We ran r2SCAN+rVV10 on FeF2 (110) [P42/mnm] deposited on MnF2 (110) [P42/mnm] and found that its work of separation is 1.47 J/m², its shortest distance across is 1.98 Å and its interface dipole is -0.415 eV.
When a Co2FeGa (110) [Fm-3m]/Ba3As2O8 (01-12) [R-3m] Schottky contact is calculated with r2SCAN+rVV10 with HSE06 band edges (remark: this method failed a lab check: a barrier's change between two metals on one substrate), the electron barrier is 1.81 eV and the hole barrier is 4.46 eV.
When P4/nmm LaSF(101) on R-3m KBiS2(10-11) is calculated with r2SCAN+rVV10 with HSE06 band edges, the valence offset (film less substrate) is 0.124 eV and the conduction offset (film less substrate) is 0.784 eV.
When monolayer MgBr2 stacked on monolayer WSTe is calculated with HSE06 with r2SCAN's spin-orbit shift, the theoretical lower sheet's gap is 1.65 eV and the theoretical upper sheet's gap is 5.90 eV.
When delafossite-type CuAlO2 (01−12) with an Ir (001) overlayer is calculated with r2SCAN+rVV10, the spacing is 1.77 Å.
When monolayer In2Se3-tet stacked on monolayer WSi2N4 is calculated with HSE06 with r2SCAN's spin-orbit shift, the theoretical lower sheet's gap is 2.73 eV and the theoretical upper sheet's gap is 1.50 eV.
We ran r2SCAN+rVV10 on Al (111) [Fm-3m] deposited on SrMg2Sb2 (0001) [P-3m1], lattice match 2 and found that its shortest distance across is 2.76 Å and its interface dipole is 0.607 eV.
When MoSi [P213, cubic] is calculated with DFT-r2SCAN, the volume is 14.3 Å³ per atom.
When Si0.4375Ge0.5625/Si0.75Ge0.25 on Si0.75Ge0.25(001) is calculated with HSE06+SOC, the electron barrier from the first layer into the second is -0.153 eV, the hole barrier from the first layer into the second is 0.319 eV, the theoretical first layer's gap is 0.854 eV and the theoretical second layer's gap is 1.02 eV.
We ran r2SCAN+rVV10 on Pm-3m ScPt3(100) on Im-3m W(110), fit 3 and found that its work of separation is 5.14 J/m², its shortest distance across is 2.51 Å and its contact potential is 0.254 eV.
When C2/m TiO(20-1) on P4mm PbTiO3(100) is calculated with r2SCAN+rVV10 with HSE06 band edges (remark: this method failed a lab check: a barrier's change between two metals on one substrate), the electron barrier is 0.249 eV and the hole barrier is 2.61 eV.
When ThTe (110) [Pm-3m] deposited on MgO (100) [Fm-3m] is calculated with r2SCAN+rVV10, the shortest distance across is 2.43 Å and the interface dipole is 0.966 eV.
When Au (111) [Fm-3m] deposited on AlN (10-10) [P63mc] is calculated with r2SCAN+rVV10, the shortest distance across is 2.17 Å and the interface dipole is 0.788 eV.
When ThTe (111) [Pm-3m] deposited on BaMg2Sb2 (0001) [P-3m1] is calculated with r2SCAN+rVV10 (remark: this method failed a lab check: work of separation), the work of separation is 1.33 J/m².
When the In0.125Al0.5625Ga0.3125N/AlGaN (Al content 56.25%) heterojunction on a (0001) In0.125Ga0.875N substrate is calculated with HSE06+SOC, the electron barrier from the first layer into the second is 0.389 eV, the theoretical first layer's gap is 3.61 eV and the theoretical second layer's gap is 3.96 eV.
When PbTe (100) [Fm-3m] deposited on CaS (100) [Fm-3m] is calculated with r2SCAN+rVV10, the work of separation is 0.401 J/m², the shortest distance across is 3.03 Å and the interface dipole is 0.495 eV.
When PrOCl (001) [P4/nmm] deposited on MgSe (100) [Fm-3m] is calculated with r2SCAN+rVV10, the work of separation is 0.224 J/m², the shortest distance across is 3.28 Å and the interface dipole is -0.121 eV.
When the InPSb (Sb content 12.5%)/ZnMgSe (Zn content 31.25%) heterojunction on a (110) InP substrate is calculated with HSE06+SOC (remark: this method failed a lab check: barrier for electrons), the electron barrier from the first layer into the second is 0.576 eV.
When amorphous SiO2/HfO2 with an oxide layer of 75% Zr and 25% Dy is calculated with DFT-r2SCAN (remark: a learned potential made the glass), the threshold shift is -0.199 V, the added thickness is 2.63 Å and the energy per cation from its crystalline oxide is 0.286 eV.
When YN (100) [Fm-3m] deposited on BiVO4 (010) [C2/c] is calculated with r2SCAN+rVV10, the work of separation is 1.22 J/m², the shortest distance across is 2.35 Å and the interface dipole is -1.19 eV.
We ran r2SCAN+rVV10 with HSE06 band edges on PbTiO3 (110) [Pm-3m] on a Ge (110) [Fd-3m] substrate, lattice match 2 and found that its valence offset (film less substrate) is -2.65 eV and its conduction offset (film less substrate) is -0.618 eV.
When the InGaAs (In content 81.25%)/In0.6875Al0.3125As0.5P0.5 heterojunction on a (001) InP substrate is calculated with HSE06+SOC, the electron barrier from the first layer into the second is 0.612 eV, the hole barrier from the first layer into the second is 0.420 eV, the theoretical first layer's gap is 0.421 eV and the theoretical second layer's gap is 1.45 eV.
When an Al (100) [Fm-3m]/Sr2ZnN2 (001) [I4/mmm] Schottky contact is calculated with r2SCAN+rVV10 with HSE06 band edges (remark: this method failed a lab check: a barrier's change between two metals on one substrate), the electron barrier is 1.20 eV and the hole barrier is 0.421 eV.
We ran r2SCAN+rVV10 on TaMoN (001) [P4/nmm] deposited on SrTiO3 (100) [Pm-3m] and found that its shortest distance across is 2.08 Å and its interface dipole is -1.12 eV.
We ran r2SCAN+rVV10 with HSE06 band edges on monolayer WSeS stacked on monolayer PdSe2 and found that its electron barrier from the lower sheet into the upper is -0.278 eV.
When WC (10-10) [P-6m2] deposited on PbTiO3 (100) [Pm-3m] is calculated with r2SCAN+rVV10 (remark: this method failed a lab check: work of separation), the work of separation is 1.24 J/m².
When W (100) [Im-3m] deposited on BiVO4 (010) [C2/c] is calculated with r2SCAN+rVV10, the shortest distance across is 1.93 Å and the interface dipole is -1.08 eV.
When Pnma SrZrO3(010) on P-3m1 BaMg2Sb2(0001) is calculated with r2SCAN+rVV10, the work of separation is 1.25 J/m², the shortest distance across is 1.95 Å and the interface dipole is -2.73 eV.
When LiZnN (110) [F-43m] deposited on GaAs (110) [F-43m] is calculated with r2SCAN+rVV10, the work of separation is 0.933 J/m², the shortest distance across is 1.91 Å and the interface dipole is -1.30 eV.
When Cu(111) on WO3(010) (monoclinic tungsten trioxide structure) is calculated with r2SCAN+rVV10 with HSE06 band edges, the electron barrier is -0.0393 eV.
We ran r2SCAN+rVV10 on Re (10-10) [P63/mmc] deposited on Sr2TiO4 (001) [I4/mmm] and found that its shortest distance across is 1.92 Å and its interface dipole is 3.40 eV.
When ScSb (100) [Fm-3m] deposited on Ca4P2O (001) [I4/mmm] is calculated with r2SCAN+rVV10 (remark: this method failed a lab check: work of separation), the work of separation is 0.627 J/m².